Simulation summary

crystal & symmetry & theory & r2SCAN gap with the coupling [eV] \\
\hline
C3H6CdO6 & #15 & r2SCAN + SOC & 4.76 \\
BaZnOSe & P63mc & r2SCAN + SOC & 2.41 \\